First-principles data

Formula & Space group & System & Method & Remark & Substitution energy E$_{sub}$ [eV] \\
\hline
In$_4$Ga$_4$P$_3$As$_5$ & Pm & carbon dopant on an arsenic site (C$_{As}$) (site 3 of 5), substituted fraction x = 1/10 & MACE-MPA-0 (machine-learned potential) & - & 2.55 \\
C15 ZrCr2 & Fd-3m & Y substituting for Zr, 1 in 8 & r2SCAN & - & 1.68 \\
Hf$_4$SnS$_7$Se$_3$ & P3m1 & bismuth dopant on a hafnium site (Bi$_{Hf}$) (site 3 of 4), substituted fraction x = 1/12 & r2SCAN+D3(BJ) & - & 5.33 \\
TiHf$_4$NbC$_6$ & P3m1 & nitrogen dopant on a carbon site (N$_{C}$) (site 1 of 6), substituted fraction x = 1/24 & HSE06 & doubtful: it includes the strain energy of another functional's geometry & -2.24 \\
WCrFeAl & F$\bar{4}$3m & gallium dopant on an aluminum site (Ga$_{Al}$), substituted fraction x = 1/8 & BEEF-vdW & doubtful: it includes the strain energy of another functional's geometry & 0.55 \\
CaMgLa$_2$ & P4/mmm & tantalum dopant on a calcium site (Ta$_{Ca}$), substituted fraction x = 1/8 & PBEsol & - & 2.05 \\
Zr$_2$Ti$_2$Se$_5$Te$_3$ & P1 & arsenic dopant on a tellurium site (As$_{Te}$) (site 2 of 3), substituted fraction x = 1/9 & r2SCAN+D3(BJ) & doubtful: it includes the strain energy of another functional's geometry & 0.94 \\
HfTi$_2$B$_4$ & Immm & niobium dopant on a titanium site (Nb$_{Ti}$), substituted fraction x = 1/10 & rVV10 & doubtful: it includes the strain energy of another functional's geometry & 0.04 \\
alpha-Li$_2$O & - & hafnium dopant on a lithium site (Hf$_{Li}$), substituted fraction x = 1/32 & LDA & doubtful: it includes the strain energy of another functional's geometry & 6.07 \\
V2AlC MAX phase & P63/mmc & Mn substituting for V, 1 in 16 & PBEsol & - & 0.88 \\
HfWSi & Pnma & C substituting for Si, 1 in 8 & PET-OMat-S (machine-learned potential) & - & 2.03 \\
BaAu$_3$Ga$_2$ & P6/mmm & mercury dopant on a gold site (Hg$_{Au}$), substituted fraction x = 1/18 & PET-OMAD-S (machine-learned potential) & - & 0.38 \\